When O3-NaCoO2 in R-3m is calculated with r2SCAN meta-GGA, the volume is 9 Å³/atom.